[VO(O2)(OH)(H2O)2] in water, trigonal prismatic, singlet, ligand bound by 2 O; ligand, in any protonation state: peroxide / B3LYP-D4/C-PCM with 12 explicit outer waters / average V–O(ligand) bond length 1.846 Å / mean V–O(oxido) bond length 1.608 Å / average vanadium–hydroxide bond distance 1.840 Å / mean V–O(water) bond distance 2.114 Å / number of H-bonds donated by the solute to the outer waters 5 / H-bond count with outer waters (solute as acceptor) 5
the gas-phase dissociative ionization e⁻ + CF2 → CF⁺ + F + 2 e⁻ / B2GP-PLYP-D3(BJ)//ωB97X-D3(BJ) (remark: this method's mean absolute error is over its lab check's limit) / thermodynamic energy threshold E_thr at 0 K 14.43 eV